Simulation summary

When HfTa2O7 in Pa-3 is calculated with DFT (r2SCAN), the effective mass of electrons is 0.76 mₑ. We ran DFT-PBEsol on RuSbAs in Pmn2₁ (remark: doubtful: the gap is so narrow that the bands may be inverted) and found that its effective mass of electrons is 0.71 mₑ. We ran SCAN+rVV10 on Cu₂ZnSiS₂Se₂ in Fmm2 and found that its effective mass of electrons is 0.17 mₑ. We ran SCAN+rVV10 on Ba3La4O9 in R-3 and found that its effective mass of electrons is 0.47 mₑ. We ran DFT-PBEsol on Cd₂Zn₅Se₇ in R3m and found that its effective mass of electrons is 0.08 mₑ. When NaLiTeO4 in I-4 is calculated with TASK, the effective mass of electrons is 1.00 mₑ. We ran r²SCAN+D3(BJ) on LaCl₂I in R3̄m and found that its effective mass of electrons is 8.57 mₑ. When Al₄PBiSb₂ in P4̄m2 is calculated with r²SCAN-L, the effective mass of electrons is 0.13 mₑ. We ran DFT (r2SCAN) on RbCa₂TaO₅ in Immm and found that its effective mass of electrons is 1.08 mₑ. We ran DFT (r2SCAN) on CsBaAs in P4/nmm and found that its effective mass of electrons is 0.30 mₑ. We ran DFT (LDA) on LiLaYC₃O₉F in P3m1 and found that its effective mass of electrons is 1.22 mₑ. When PdTeBr₂ in P2₁/m is calculated with r²SCAN+D3(BJ), the effective mass of electrons is 0.50 mₑ. When K₂CdSnO₄ in I4̄ is calculated with DFT-PBEsol, the effective mass of electrons is 0.37 mₑ. When Li₃H₃I₂ClBr₃ in Cm is calculated with DFT (LDA), the effective mass of electrons is 0.36 mₑ. We ran mBEEF on CuAgGe₂N₂O₂ in Pm and found that its effective mass of electrons is 0.45 mₑ. When ZnIn2Cl4 in C2/m is calculated with hybrid DFT (HSE06), the effective mass of electrons is 0.62 mₑ. We ran DFT (r2SCAN) on HgCd4Se2Te3 in R3m and found that its effective mass of electrons is 0.06 mₑ. We ran DFT-PBEsol on Na₂YKI₅Br in P1 and found that its effective mass of electrons is 2.06 mₑ. We ran AM05 on SrCaBi2O6 in R3 and found that its effective mass of electrons is 1.85 mₑ. When NaGaGeSeS₃ in P1 is calculated with DFT-PBEsol, the effective mass of electrons is 0.39 mₑ. We ran DFT (r2SCAN) on Li₂BaO₂ in P3̄m1 and found that its effective mass of electrons is 0.75 mₑ. When Fr₃CsAt₄ in Im3̄m is calculated with hybrid DFT (HSE06), the effective mass of electrons is 0.22 mₑ. We ran DFT-PBEsol on Sc₄GaN₅ in Immm and found that its effective mass of electrons is 0.27 mₑ. When CsK₃H₄ in I4/mmm is calculated with TASK, the effective mass of electrons is 0.61 mₑ. When LuRhF₆ in R3̄ is calculated with DFT-PBEsol (remark: doubtful), the effective mass of electrons is 1.58 mₑ. We ran DFT (LDA) on LiCdSeI in R3m and found that its effective mass of electrons is 0.13 mₑ. We ran DFT (r2SCAN) on Sb₂SiO₅ in Cmc2₁ (remark: doubtful: it relaxed to a cell whose proportions differ from the given one's by over 8%) and found that its effective mass of electrons is 0.49 mₑ. We ran DFT (LDA) on NaZnCl3 in R-3 and found that its effective mass of electrons is 0.36 mₑ. We ran LDA+SOC on K2MgZnAs2 in P-4m2 and found that its effective mass of electrons is 0.08 mₑ. When Cd₄ZnSe₂Te₃ in R3m is calculated with DFT (r2SCAN), the effective mass of electrons is 0.10 mₑ. When KInO₂ in P3̄m1 is calculated with DFT (r2SCAN), the effective mass of electrons is 0.33 mₑ. When BeCdSe₂ in Pna2₁ is calculated with r²SCAN+D3(BJ), the effective mass of electrons is 0.19 mₑ.